{"formula": "clean Si(001)-2×1", "case": "band of the Si-Sn stretch of SnH3 bonded to Si (mixed with the motion of the slab's own bonds; one mode per cell) at the reacting site after the step SnH4(g) → SnH3* + H* (at the two atoms of one dimer (bare Si and bare Si)), 2.4 nm² cell", "xc": "GGA-PBEsol", "remark": "not checked against measurements; the product may have lower forms; less sure, as it couples to atoms that were held", "IR intensity per cell from the dynamic dipole normal to the surface [km/mol]": 0.5}
{"formula": "α-cristobalite SiO2(101) surface with 4.9 single silanol groups per nm²", "case": "band of the Si-H stretch of SiH3 bonded to O (the lower in wavenumber of 2 such; one mode per cell) at the reacting site before the step O-SiH3* + H2O → O-SiH2(OH)* + H2 (earlier: SiH3(NiPr2) binds at O-H and loses NiPr2 as HNiPr2), 1.6 nm² supercell", "xc": "GGA-PBEsol", "remark": "not checked against measurements; rough, from few k-points", "integrated IR absorption intensity per cell, summed over both in-plane polarisations [km/mol]": 230}